r2SCAN with half a core hole run on amorphous In-Zn mixed oxide with a molar In-to-Zn ratio of 1:2, O atom (neighbours Zn at 1.97 Å (which has 4 O), Zn at 1.98 Å (4 O), In at 2.10 Å (6 O), In at 2.27 Å (6 O)), pristine, quenched model 5, 1 eV broadening, energies calibrated against the measured ZnO peak (remark: such values missed their lab check; a learned potential made the glass) finished: X-ray absorption onset E_onset at the O K edge (0.25 Mb criterion) = 531.93 eV, intensity-weighted mean energy of the O K-edge absorption (528–548 eV) = 538.65 eV, energy position of peak 1 of 2 in the O K-edge X-ray absorption near-edge structure = 533.5 eV, O K-edge NEXAFS peak energy (2nd peak out of 2) = 538.3 eV
optB88-vdW//rev-vdW-DF2 run on reaction Mo(CH2CHCH2)Cp(CO)2* → MoCp(CO)2* + CH2CHCH2* on Mo(321) precovered with 10.8 H per nm², simulation cell of 1.67 nm² in the surface plane (remark: the same calculation in rev-vdW-DF2 missed its lab check on clean surfaces' barriers) finished: saddle-point energy with respect to the gaseous reactant = -1.92 eV